hybrid DFT (HSE06) predicts that Th(SeO3)2 [P21/c] has a computed minimum direct band gap of 5.67 eV, a computed Eg (with SOC) of 5.53 eV and a computed smallest direct gap including spin–orbit coupling (SOC) of 5.64 eV.
r2SCAN+rVV10 predicts that C16H12MnN2O4 [P-1, no. 2] has an average partial charge on nitrogen by Bader partitioning of -1.35 e, an average partial charge on hydrogen by Bader partitioning of 0.09 e, an average partial charge on manganese by Bader partitioning of 1.60 e, an average partial charge on carbon by Bader partitioning of 0.32 e and an average partial charge on oxygen by Bader partitioning of -1.29 e.